First-principles data

PBE run on Pb3SnTe3S (space group #123) (remark: doubtful: the cell and its end members may not have kept one structure) finished: E_mix (ref. Pb3SnS4 and Pb3SnTe4, both P4/mmm) = 58.09 meV/atom